First-principles data

The ligand transfer F* + Hacac → acac* + HF, which hands acac to a top Al atom (originally bonded to 4 F and 2 O) on amorphous AlOF model (1.39 nm^2 surface supercell) was studied in ωB97M-V//r2SCAN+rVV10 (remark: not checked against measurements; includes a rearrangement after desorption; one site of one small amorphous model; other bonds change too; the product has a lower form; the starting site has a lower form), where its desorption energy of the product molecule equals -0.36 eV.

RuO4 adsorbed on a full inhibitor layer of 1,2,4-triazole (bound by triazole → C2H3N3*; 3.8 per nm²) on bare Ru(0001) (1.57 nm² cell, gas at 10 Pa) was studied in transition-state theory on r2SCAN+rVV10 (remark: not checked against measurements; with estimated vibrations), where its log10 θ_mol,eq (fractional, non-reactive) at 250 °C equals 0.0.

Within harmonic transition-state theory on rev-vdW-DF2, CH3C(CH2)NCH* → CH3C(CH)NCH* + H* on the Si-terminated CoSi2(111) surface (remark: this method missed its lab check on barriers) is found to have a log₁₀ of the forward rate constant k_f (s⁻¹) at 200 °C of 10.0, a log₁₀ of the forward rate constant k_f (s⁻¹) at 300 °C of 10.4, a log₁₀ of the forward rate constant k_f (s⁻¹) at 400 °C of 10.8 and a log10(k_rev/s⁻¹) at 300 °C, per site at unit coverages of 8.3.

Within optB88-vdW//rev-vdW-DF2, the surface step CH2NCH2* + O* → CH2NCH* + OH* on the (111) face of copper (remark: not checked against measurements) is found to have a reaction energy with each species adsorbed separately of 0.08 eV.

ytterbium substituted on the hafnium site at the 180° domain wall on (010) in ferroelectric Pca2_1 Hf0.5Zr0.5O2 (Pbca-like wall with tetragonal mode reversed and polar layers in registry, layered cation order along c, q = -1, defect at (0, 0, 0) in the nonpolar parent cell, one defect per 53 Å² of wall, wall motion with O passing through the cation plane) was studied in LDA on r2SCAN+rVV10 geometries (remark: not checked against measurements; uncorrected for its images' field, which can attract the wall), where its ΔE‡ of the domain-wall step through the defect, easier direction equals 0.830 eV, its E_b (wall step through the defect, harder direction) equals 0.864 eV, its highest overall energy barrier for domain-wall motion past the defect in the easier direction equals 0.833 eV and its overall activation energy for the domain wall to cross the defect, harder direction equals 0.864 eV.

a Pca2_1 ZrO2(111) ferroelectric capacitor with Ir(111) electrodes under short-circuit boundary conditions (6 cation monolayers, single-domain state, abrupt contacts to face-centred cubic Ir strained onto the film, P defined relative to centrosymmetric cubic fluorite) was studied in PBEsol on r2SCAN+rVV10 geometries (remark: the same calculation in HSE06 missed its lab check), where its Φ_n (P pointing away from the interface) equals 1.60 eV, its Schottky barrier for electrons Φ_Bn (P toward the contact) equals 1.78 eV, its E_F − E_V at the interface that the polarisation points away from equals 2.21 eV and its E_F − E_V at the interface that the polarisation points towards equals 2.03 eV.

Within non-spin-polarized r2SCAN+rVV10//rev-vdW-DF2 in VASP, the reaction SiFN(CH3)2* → N(CH3)2* + SiF* on IrSi(011) (remark: the same calculation in rev-vdW-DF2 missed its lab check; these minima needn't be the lowest) is found to have a forward E_b with the local minimum just ahead of the TS on the path as initial state of 0.507 eV and a reverse activation barrier from the local minimum immediately after the transition state of 0.221 eV.

Within HSE06, cubic HfSn (space group P2_13, no. 198) (geometry optimized at the r²SCAN level) (remark: the lattice has imaginary phonons at 295 K in one or more functionals) is found to have a ballistic conductance per unit area across the (001) plane of 0.469 ×10¹⁵ S/m², a ballistic conductance per unit area across the (110) plane of 0.474 ×10¹⁵ S/m² and a ballistic conductance per unit area across the (111) plane of 0.478 ×10¹⁵ S/m².

gaseous SnH(NHMe2) (name: (dimethylamine)hydridotin) was studied in ωB97M-V//ωB97X-D3(BJ) (remark: not checked against measurements), where its EA (adiabatic, anion made up of loosely associated fragments) equals 0.54 eV.

Within r2SCAN, C at the (114)[1-10] Σ9 STGB of bcc Mo (interstitial dopant, areal concentration 4.75×10¹⁸ m⁻²) is found to have a shortest C–Mo interatomic distance of 2.18 Å, a Bader charge of the C solute of -1.55 e and a normal expansion relative to the clean grain boundary of 0.15 Å.

Zr_Ni in NiAl(110) (Al/Ni-terminated, site depth 2.1 Å) was studied in rev-vdW-DF2 (remark: this method missed its lab check on pure metals), where its Zr-for-Ni substitutional energy E_subst (reference states: pure solid Zr, pure ferromagnetic solid Ni) equals 1.93 eV and its impurity segregation energy, E(this site) − E(same site type 4.2 Å deep) equals -0.56 eV.

The reaction SiH3(nBu) → SiH2(nBu)* + H* (SiH3(nBu) = butylsilane) on a-Al2O3 with a surface OH coverage of 7.2 per nm² (simulation cell cross-section 1.11 nm²) was studied in rev-vdW-DF2//r2SCAN+rVV10 (remark: r2SCAN+rVV10 missed its lab check on barriers; includes a surface proton's move; one patch of a glass that a learned potential made; the slab has a lower form), where its activation energy E_a referenced to the adsorbed state equals 0.93 eV.

An O atom (neighbours Ga at 1.87 Å (which has 4 O), Ga at 1.90 Å (3 O), In at 2.17 Å (6 O); 3.35 Å from the defect) at an O vacancy holding one H (charge 0; as H on metal; the missing O was bonded to 2 Ga and 1 Zn; nearest metals Ga at 1.7 Å, Ga at 2.0 Å, Zn at 2.2 Å, Ga at 3.3 Å and Ga at 3.3 Å) in non-crystalline In–Ga–Zn oxide with [In]:[Ga]:[Zn] = 1:4:1 was studied in HSE06 on r2SCAN geometries (remark: a learned potential made the glass; it may ionize in a larger cell; this form is never the stable one in HSE06), where its s contribution to the local spin moment in the PAW sphere equals 0.011 electrons and its p contribution to the atom's net spin in its projector augmented-wave (PAW) sphere equals 0.062 electrons.

a pristine In–O bond near the a-SiO2/a-InGaZnO4 interface (structural model 2) (0.4 Å into the amorphous SiO2 from interface 1, total charge 0, reaction: In-O + NH3 → In-NH2 + H-O) was studied in r2SCAN+rVV10 (remark: one path at one site in one model; the bonds that change differ from those named; may include a change elsewhere in the stack; not checked against measurements), where its ΔE‡ (forward) equals 3.10 eV, its reverse activation energy equals 0.40 eV and its reaction energy equals 2.70 eV.

Within r2SCAN with HSE06 band edges + a hydrogenic model with r2SCAN's band mass, Na(i) in β-gallium oxide (space group C2/m, no. 12) (remark: a lower state may be missing; the host's gap may be too narrow) is found to have a transition level ε(+/0) measured from the VBM of 4.17 eV and a transition level ε(+/0) measured down from the CBM of 0.03 eV.

CsCl-type PdSc (geometry optimized at the r²SCAN level) was studied in r2SCAN + spin-orbit coupling + Boltzmann transport with a constant mean free path (remark: the same calculation in r2SCAN missed its lab check), where its 295 K Hall concentration (unsigned, from the mean Hall coefficient) equals 14.8 ×10²² cm⁻³ and its Hall mobility per nanometre of carrier mean free path (T = 295 K) equals 0.532 cm²/Vs.

2L In2S3 (α-In2Se3 type, fourfold sides outward, AbBcA BaCcB) (stacking listed bottom to top, anions in uppercase, symmetric dual-gate doping, electronic temperature 300 K, fixed atomic positions, step = top minus bottom vacuum potential, both extrapolated to the midplane between the outermost atoms) was studied in rev-vdW-DF2 (remark: the same calculation in r2SCAN+rVV10 missed its lab check), where its potential step at an electron density of 3×10¹³ cm⁻² equals 7.9 mV.

The reaction O-H* + HfCp2Me2 → O-Hf(C5H5)2Me* + CH4 (HfCp2Me2 = bis(cyclopentadienyl)dimethylhafnium) on hydroxylated monoclinic ZrO2 (-111) surface with a bridging OH density of 4.5 nm⁻² (1.33 nm² surface unit cell, gas-phase pressure of 10 Pa) was studied in transition-state theory on optB88-vdW//r2SCAN+rVV10 (remark: r2SCAN+rVV10 missed its lab check on sticking probabilities; includes a rearrangement of the surface), where its log10 of the net rate per site in s⁻¹ at 150 °C, ignoring competing reactions equals 4.1, its log10 of the net rate per site in s⁻¹ at 250 °C, ignoring competing reactions equals 3.9, its log10 of the net rate per site in s⁻¹ at 350 °C, ignoring competing reactions equals 3.2 and its log10 of the net rate per site in s⁻¹ at 450 °C, ignoring competing reactions equals 2.5.

Within RPBE//rev-vdW-DF2, SiBr2I2 adsorbed on the silicon-terminated (021) face of the C49 polymorph of TiSi2 (a axis shortest, b axis longest) (remark: the same calculation in rev-vdW-DF2 missed its lab check; some starts fell apart, so it may be short-lived) is found to have an energy of adsorption (negative = exothermic) of 0.28 eV and a formation energy ΔE_f with respect to gaseous HBr, SiH4, HI and H2 of -2.19 eV.

Within HSE06-D3(BJ)//r2SCAN+rVV10, MoO2Cl2 adsorbed on a full inhibitor layer of 1,2,4-triazole (bound by triazole + OH* → C2H2N3* + H2O; 3.4 per nm²), less one molecule per cell, on a-SiO2 with a surface OH coverage of 4.1 per nm² (simulation cell cross-section 1.45 nm²) (remark: not checked against measurements; one patch of a glass that a learned potential made; the slab has a lower form) is found to have a ΔE_ads for the molecularly adsorbed state (negative = stable) of -1.10 eV.

the gas-phase reaction InCl2(NH2) → InCl2 + NH2 was studied in a collision-limit estimate on ωB97M-V//PBE0-D3(BJ) (remark: not checked against measurements), where its log10(k∞,max/s⁻¹) at 200 °C equals -14.1, its log10(k∞,max/s⁻¹) at 300 °C equals -8.6 and its log10(k∞,max/s⁻¹) at 400 °C equals -4.7.

An O atom (bonded to 2 Ga and 1 Zn; 3.48 Å from the defect) at interstitial H (charge +1; as a hydroxyl; nearest metals Ga at 2.4 Å, Zn at 2.5 Å, Ga at 2.7 Å, Ga at 3.4 Å and Zn at 3.5 Å) in amorphous InGaZnO4 of low density (5.24 g/cm³) was studied in r2SCAN (remark: such values missed their lab check; a learned potential made the glass), where its ¹⁷O C_Q equals 5.66 MHz and its asymmetry parameter η of the electric field gradient tensor equals 0.33.

A surface Rh atom (bonded to 9 Rh, and to C of the adsorbate; 0.1 Å above the adsorbate-free surface's top heavy atom; one of 5 alike) beside the adsorbed product of the step W(CO)5* → W(CO)4* + CO* (earlier: W(CO)6 dissociates at its bond to CO) on pristine Rh(111) (θ = 1.01 nm⁻²) was studied in r2SCAN+rVV10 (remark: the product may have lower forms), where its smallest bonded Rh–Rh distance equals 2.62 Å, its maximum bond distance r_max(Rh–Rh) equals 2.73 Å and its surface–adsorbate Rh–C bond length equals 2.06 Å.

Within r2SCAN, an unsupported (111) film with a thickness of 1.12 nm, made of cubic ruthenium aluminide (space group Pm-3m, no. 221) (13 atomic layers, Al-terminated on both sides, ordered H adlayer of 6.5 atoms/nm² on the top surface, T = 300 K, transport along [1-21]) (remark: not checked against measurements) is found to have a G_ball/W of 12.0 G₀/nm, a specific ballistic conductance G_b/A of 0.831 ×10¹⁵ S/m², a ballistic conductance per area normalized to the bulk value of 0.607, a fraction of bulk conductivity at the same constant scattering time of 0.331 and a ballistic conductance relative to the clean film along the same crystal direction of 1.14.

Within r2SCAN, an H on metal at an O vacancy holding two H (charge +2) in non-crystalline In–Ga–Zn oxide with [In]:[Ga]:[Zn] = 2:1:1 (remark: such values missed their lab check, which had only other elements; a learned potential made the glass; some sites include a lasting rearrangement of the glass) is found to have an absolute ²H quadrupole coupling constant C_Q, averaged over 7 sites of 0.052 MHz, a ²H C_Q magnitude (min. of 7 sites) of 0.027 MHz, a ²H nuclear quadrupole coupling constant C_Q (absolute value, maximum over 7 sites) of 0.084 MHz and a 1σ dispersion in the magnitude of C_Q (e²qQ/h) for ²H over 7 sites of 0.024 MHz.

the elementary step Al(CH3CH(CH2)CH3)3I* → Al(CH3CH(CH2)CH3)2I* + CH3CH(CH2)CH3* over the Al-terminated (110) surface of Al3Ta was studied in optB88-vdW//rev-vdW-DF2 (remark: the same calculation in rev-vdW-DF2 missed its lab check; only an estimate, as no saddle converged), where its transition-state energy relative to the adsorbed reactant equals 0.51 eV.

Within LAK on r2SCAN geometries, an O atom (bonded to 3 In and 1 Ga; to 2 In and 1 Ga without the defect; 3.07 Å from the defect) at an O vacancy holding one H (charge +1; as H on metal; the missing O was bonded to 1 In and 2 Ga; nearest metals Ga at 1.8 Å, Ga at 2.2 Å, In at 2.5 Å, Ga at 2.8 Å and In at 3.6 Å) in amorphous In-Ga-O with In:Ga = 1:1 (remark: such values missed their lab check; a learned potential made the glass) is found to have a ¹⁷O C_Q of 3.12 MHz.

An O atom (bonded to 2 In and 1 Zn at 1.95 to 2.13 Å) in amorphous In-Zn-O with In:Zn = 5:1 (quenched sample no. 2, free of defects) was studied in r2SCAN (remark: such values missed their lab check; a learned potential made the glass), where its ¹⁷O C_Q equals -3.68 MHz and its asymmetry parameter η of the electric field gradient tensor equals 0.83.

Within ωB97M-V//ωB97X-D3(BJ), gaseous Ru(NH3) (name: ammineruthenium) (remark: not checked against measurements; a ground state's spin is unsure) is found to have a VIE of 5.50 eV, an ionization energy (adiabatic) of 5.41 eV, a vertical electron affinity EA_v of 0.46 eV and an EA (adiabatic, anion made up of loosely associated fragments) of 0.76 eV.

Within r2SCAN+rVV10, atomic N adsorbed on hydroxylated wurtzite ZnO(0001), with 5.6 bridging OH per nm² (θ = 0.92 nm⁻²) (remark: the slab has an unscreened polarization field; a bond of the surface opens) is found to have a shortest adsorbate–surface N–Zn distance of 2.02 Å and a shortest adsorbate–surface N–O distance of 1.39 Å.

Within ωB97M-V//ωB97X-D3(BJ), the gas-phase dissociative electron attachment e⁻ + SiCl(OMe)3 → SiCl(OMe)2 + OCH3⁻ (remark: not checked against measurements) is found to have a thermochemical reaction threshold ΔE(0 K) of 3.80 eV.

Within rev-vdW-DF2//r2SCAN+rVV10, the etch reaction MgCl2(s) + 2 Hacac(g) → Mg(acac)2(g) + 2 HCl(g) of MgCl2(s) (space group R-3m) (remark: only r2SCAN+rVV10 has a lab check's verdict) is found to have an energy of the overall reaction per atom removed of 1.35 eV.